HfTaTi2O8 in Cmm2 | GGA-PBEsol | volume: 11 Å³ per atom
ordered Si2.5Ge0.5C2 in Cm, neutral carbon vacancy defect (site 2 of 2), 30-atom cell, from the pure elements | r2SCAN meta-GGA | formation energy: 3.9 eV
SrCuSb in P6_3/mmc, neutral antimony-on-copper antisite, 24-atom cell, from the pure elements | GGA-PBE | formation energy: 1.0 eV
MgCd2ZnS4 in P3m1, neutral magnesium vacancy defect, 32-atom cell | GGA-PBEsol | mean outward shift of the defect site's first shell of neighbours: -0.017 Å | largest shift of a host atom: 0.088 Å